Calculated properties

We ran HSE06 hybrid DFT on Ta32CaSr7O88 (P312) and found that its calculated energy gap is 5.1 eV.

When ordered Ge0.75Si0.25 (P-4m2) is calculated with HSE06 hybrid DFT, the calculated energy gap is 0.9 eV.

We ran r2SCAN meta-GGA on Ni2YAs2 (P4/nmm) and found that its calculated energy gap is 0.0 eV.

We ran HSE06 hybrid DFT on sodium hexatitanate (C2/m) and found that its calculated energy gap is 4.7 eV. In experiments on it, the band gap is 3.5 eV (powder).